Computed values

the aqueous cleavage of the Si-O bond of SiF3-OSi(OSiH3)3 (a cluster model of SiO2) by acid hydrolysis with H3O⁺, 3 further explicit waters, etchant at 1 mol/L, associative path by ωB97M-V/SMD//B3LYP-D4 (remark: this method missed its lab check; probably too high, as the hydronium must stay beside the bond) → largest free energy barrier at 25 °C measured from the reactants or any preceding minimum 64.0 kJ mol⁻¹, per-bond log10 TST rate (rate in s⁻¹) for 1 M etchant at T = 25 °C 1.6, log k$_2$ (Eyring, per bond, k$_2$ in M⁻¹ s⁻¹, 25 °C, infinite dilution) 1.6